Simulation summary

Crystal & Symmetry & System & Theory & Remark & Result \\
\hline
NbNi2Al & P4/mmm & Au substituting for Ni, 25% Au & DFT-r2SCAN & - & unit-cell parameter a 2.819 Å; length of lattice vector c 6.946 Å; avg. dopant–NN distance (13 neighbors) 2.788 Å; relative change in mean atomic volume 7.428 % \\
Mo$_2$SSe$_3$ & P3m1 & neutral sulfur vacancy, 24-atom supercell & r²SCAN+D3(BJ) & - & mean outward displacement of first-shell atoms from the defect site -0.018 Å; largest displacement magnitude among host-lattice atoms 0.052 Å \\
Y$_5$PdCu$_4$ & P4/mmm & - & r²SCAN+D3(BJ) & - & density of states N(E) averaged over approximately E$_F$ ± 0.2 eV 0.580 states/eV per atom \\
BaCu$_2$Si(100) surface & Pmmn & d$_{slab}$ = 12.5 Å & MACE-MPA-0 (machine-learned potential) & - & surface energy 0.79 J/m^2 \\
Sr$_4$S$_3$(10$\bar{1}$1) surface & R$\bar{3}$m & d$_{slab}$ = 7.3 Å & r²SCAN+SOC & - & work function Φ 3.32 eV \\
LuB$_2$C & Pbam & substitutional germanium impurity at the carbon site, substitution level 1/8 & r²SCAN+SOC & doubtful: it includes the strain energy of another functional's geometry & substitution energy E$_{sub}$ 3.90 eV \\
Ba$_2$Cu$_2$O$_3$ & - & (100)-oriented film, slab thickness of about 13 Å, indexed in the ordered cell, Ba atoms nearest the surface replaced with Ca & DFT-r2SCAN & - & IP 4.13 eV \\
YAuIn & P31m & neutral Au-on-In antisite, 27-atom cell & DFT-PBEsol & - & density of states N(E) averaged over approximately E$_F$ ± 0.4 eV 0.484 states/eV per atom \\
zinc-blende ZnS & F$\bar{4}$3m & substitutional tin impurity at the zinc site, substitution level 1/16 & DFT-HSE06 & - & substitution energy E$_{sub}$ 2.64 eV \\
Ba$_2$Au$_3$Si & Pmm2 & neutral antisite silicon on the gold sublattice (next to 3 Au), 24-atom supercell & DFT-HSE06 & - & density of states N(E) averaged over approximately E$_F$ ± 0.4 eV 0.418 states/eV per atom \\
Ta2Nb2W7Mo & P3m1 & Hf substituting for Nb (14-fold site), 1 in 6 & r²SCAN+SOC & doubtful: it includes the strain energy of another functional's geometry & substitution energy E$_{sub}$ 0.50 eV \\
Pt$_5$Ag$_7$ & Pm & neutral platinum vacancy (site 1 of 5), 36-atom simulation cell, Ag-rich chemical potentials & DFT-PBEsol & - & ΔE$_f$ 1.61 eV \\